Calculated properties

* PbMg<sub>6</sub>Se<sub>8</sub> [Fm-3m]: r2SCAN+rVV10 volume per atom 21.9 A^3/atom